First-principles data

Compound & Space group & Case & lab value & Theory & Calculated band gap [eV] \\
\hline
Al$_5$P$_3$Sb$_2$ & Imm2, orthorhombic & - & - & r2SCAN+rVV10 & 0.53 \\
intermetallic Sc$_2$Pd$_3$Sn$_2$ & R3m, rhombohedral & (11$\bar{2}$0) facet, 9.1 Å thick film & - & hybrid DFT (HSE06) & 0.00 \\
intermetallic Sc$_4$RhAu$_2$Ag & R$\bar{3}$m, rhombohedral & (11$\bar{2}$0) facet, 11.8 Å thick film & - & HSE03 & 0.00 \\
intermetallic NiAg$_2$Cu$_4$ & I4mm, tetragonal & (100) facet, 4.1 Å thick film & - & DFT (PBEsol) & 0.00 \\
intermetallic Ti$_6$CoNi$_5$ & C2/m, monoclinic & - & - & vdW-DF2 & 0.00 \\
SiGe & C2 & (100) surface, 7.9 Å film, hydrogen-capped & Si0.5Ge0.5 (alloy, amorphous): optical gap = 1.43 eV (film, hydrogenated a-Si,Ge:H, about 50 at.% Ge, magnetron sputtered, Tauc plot) & hybrid DFT (HSE06) & 2.39 \\
TaNi5 & C2/m & - & - & r2SCAN+rVV10 & 0.00 \\
indium antimonide (In$_3$Sb$_2$) & P$\bar{3}$m1, trigonal & (10$\bar{1}$0) facet, 17.0 Å thick film & - & hybrid DFT (HSE06) & 0.00 \\
intermetallic TiNbAu & P4/nmm, tetragonal & - & - & hybrid DFT (HSE06) & 0.00 \\
MnGaGe & I4/mmm & (001) surface, 5.7 Å film & - & DFT (r2SCAN) & 0.00 \\
intermetallic AgCu$_2$Sn$_4$ & R$\bar{3}$m, rhombohedral & - & - & hybrid DFT (HSE06) & 0.00 \\
barium calcium copper silicide (BaCaCu$_2$Si$_2$) & P$\bar{3}$m1, trigonal & (11$\bar{2}$0) facet, 6.1 Å thick film & - & hybrid DFT (HSE06) & 0.00 \\
zirconium telluride (ZrTe$_2$) & C2/m, monoclinic & (001) facet, 14.5 Å thick film & - & hybrid DFT (HSE06) & 0.00 \\
GaBiO4 & Cmmm & - & - & PBEsol+D3 & 0.00 \\
intermetallic Fe$_4$Ir & I4/m, tetragonal & (110) facet, 13.7 Å thick film & - & hybrid DFT (HSE06) & 0.00 \\
BiS$_3$Sb & C2/m, monoclinic & - & - & GW (G0W0 from HSE06) & 1.19 \\
Pt3Cu4 & C2/m & (001) surface, 12.2 Å film & - & hybrid DFT (HSE06) & 0.00 \\
V11Mo & Immm & - & - & DFT (PBEsol) & 0.00 \\
Al$_2$As$_3$In$_3$Sb$_2$ & Imm2, orthorhombic & - & - & hybrid DFT (HSE06) & 0.84 \\
CaN$_4$Si$_2$Zn & I$\bar{4}$, tetragonal & - & - & PBE0 & 4.84 \\
titanium copper oxide (TiCu$_3$O$_4$) & Cm, monoclinic & (010) facet, 4.4 Å thick film & bulk TiCu3O4 (phase not stated): optical gap = 2.15 eV ((Ahν)^1/2 plot, UV-Vis DRS Tauc plot) & DFT (r2SCAN) & 0.00 \\
rhombohedral potassium zinc phosphide KZn4P3 (11-20) surface & R-3m & 4.0-Å-thick slab & - & DFT (r2SCAN) & 2.15 \\
HfB2 & - & (10-11) film, about 15 Å thick & - & hybrid DFT (HSE06) & 0.00 \\
Mg$_2$PbSe$_2$Te & Cmc2$_1$, orthorhombic & - & - & hybrid DFT (HSE06) & 2.32 \\